Simulation summary

- α-cristobalite SiO2(101) with 4.9 Q³ silanols/nm², C atom (bonded to 2 H, O and C; one of 4 alike) of intact adsorbed Hf(OEt)4, coverage 0.61 per nm²: r2SCAN ΔSCF on r2SCAN+rVV10 geometries (remark: not checked against measurements; at best metastable, as a reacted form is lower) core-level C 1s binding-energy shift (relative to C bonded to 2 H, O and C in gaseous Hf(OEt)4) -0.42 eV, initial-state part of the C 1s shift (relative to C bonded to 2 H, O and C in gaseous Hf(OEt)4) 0.36 eV, final-state (screening) part of the C 1s shift (relative to C bonded to 2 H, O and C in gaseous Hf(OEt)4) -0.78 eV
- amorphous HfO2 with 6.7 OH per nm², C atom (in CO2; bonded to 2 O, and to O of the surface) of reacted CO2 (turned into CHO3 (with OH from the slab, on Hf)), coverage 0.84 per nm²: HSE06 ΔSCF on r2SCAN+rVV10 geometries (remark: not checked against measurements; one small patch, and a learned potential made the glass; other products may be lower; less sure, as electrons probably drifted into a level that the hole pulls down) core-level C 1s binding-energy shift (relative to C bonded to 2 O in gaseous CO2) -3.47 eV
- clean α-Al2O3(0001), C atom (bonded to 2 F and C, and to Al of the surface) of intact adsorbed hexafluorobutadiene, coverage 0.73 per nm²: HSE06 ΔSCF on r2SCAN+rVV10 geometries (remark: not checked against measurements) core-level C 1s binding-energy shift (relative to C bonded to 2 F and C in gaseous C4F6) -3.11 eV
- Ru(0001)-p(2×2)-O (θ = 1/4, hcp sites), C atom (bonded to 3 H and N; C-N 1.40 Å; one of 3 alike) of intact adsorbed Al(NMe2)3, coverage 0.99 per nm²: RPBE ΔSCF on r2SCAN+rVV10 geometries (remark: not checked against measurements) core-level C 1s binding-energy shift (relative to C bonded to 3 H and N in gaseous Al(NMe2)3, after adding the adsorbate-free surface's work function) -0.96 eV
- (0001)-oriented β-Si3N4 with surface concentrations of 6.0 × 10¹⁴ NH2/cm² and 6.0 × 10¹⁴ NH/cm², C atom (in C2H6In; bonded to 3 H and In; one of 2 alike) of the adsorbed product of the step N-H* + InMe3 → N-InMe2* + CH4, coverage 0.67 per nm²: PBEsol ΔSCF on r2SCAN+rVV10 geometries (remark: not checked against measurements; the product may have lower forms) core-level C 1s binding-energy shift (relative to C bonded to 3 H and In in gaseous InMe3) -2.03 eV
- clean (110)-oriented GaAs surface, C atom (in C2H6Ga; bonded to 3 H and Ga; one of 2 alike) of reacted GaMe3 (split into C2H6Ga (on As) and CH3 (on Ga)), coverage 0.74 per nm²: r2SCAN ΔSCF on r2SCAN+rVV10 geometries (remark: not checked against measurements; other products may be lower) core-level C 1s binding-energy shift (relative to C bonded to 3 H and Ga in gaseous GaMe3) -0.79 eV, initial-state part of the C 1s shift (relative to C bonded to 3 H and Ga in gaseous GaMe3) 1.10 eV, final-state (screening) part of the C 1s shift (relative to C bonded to 3 H and Ga in gaseous GaMe3) -1.89 eV